crystal	symmetry	method	remark	result
Ti4SiC5	R3m	optB88-vdW	-	density of states within about 0.2 eV of the Fermi level 0.604 states/eV per atom
Zn-Ga-Al compound Zn2GaAl	Pmma	LDA	-	density of states within about 0.2 eV of the Fermi level 0.299 states/eV per atom
Pd-Co-Ag compound PdCo4Ag	F-43m	GGA-PBEsol	-	energy of formation 0.21 eV/atom
Mn-Rh-Co-Al compound MnRhCoAl	F-43m	RPA@PBEsol	doubtful: it includes the strain energy of another functional's geometry	energy of formation -0.51 eV/atom
LiCd3Ta2Pd18	I4mm	PET-OMAD-S (machine-learned potential)	-	energy of formation -0.40 eV/atom
magnesium cobalt germanide MgCo2Ge	P4/mmm	GGA-PBEsol	-	volume 12.0 Å³/atom
lead mercury telluride PbHg3Te4	I-42m	GGA-PBEsol	-	energy of formation -0.10 eV/atom
palladium nickel silicide Pd2NiSi4	R-3m	GGA-PBEsol	-	volume 14.6 Å³/atom